Simulation summary

compound; symmetry; theory; result
Ga2AsSb; P3m1; r2SCAN; lowest optical phonon at the zone centre (negative if imaginary) 40.24 cm⁻¹
O1 Se3 Si2; No. 5; r2SCAN; "mean distance from O to its 2 nearest neighbours 1.647 Å; mean distance from Se to its 2 nearest neighbours 2.279 Å"